TaHTe₂ [No. 160] by r2SCAN shifted to the HSE06 gap + SOC → long-wavelength refractive index 3.48, electronic part of the relative permittivity (ε_el) 12.1, refractive index n (λ = 589 nm) 4.28, Δn (long-wavelength limit) 0.335, double refraction for 589 nm light 0.703, lowest photon energy with direct absorption coefficient α_dir ≥ 1 μm⁻¹ 2.10 eV
NiCaKCl₆ [No. 5] by r2SCAN+U+rVV10 shifted to the HSE06 gap → long-wavelength refractive index 1.90, electronic part of the relative permittivity (ε_el) 3.60, refractive index n (λ = 589 nm) 1.64, Δn (long-wavelength limit) 0.348, double refraction for 589 nm light 0.176, lowest photon energy with direct absorption coefficient α_dir ≥ 1 μm⁻¹ 1.60 eV
KLuMo2O8 [P-3m1] by r2SCAN shifted to the HSE06 gap → long-wavelength refractive index 1.82, electronic part of the relative permittivity (ε_el) 3.32, refractive index n (λ = 589 nm) 1.86, Δn (long-wavelength limit) 0.042, double refraction for 589 nm light 0.043, ν_d 30
SnPuNa₂Cl₈ [No. 10] by r2SCAN+rVV10 shifted to the HSE06 gap → long-wavelength refractive index 4.18, electronic part of the relative permittivity (ε_el) 17.5, refractive index n (λ = 589 nm) 1.95, Δn (long-wavelength limit) 3.999, double refraction for 589 nm light 0.132, lowest photon energy with direct absorption coefficient α_dir ≥ 1 μm⁻¹ 0.17 eV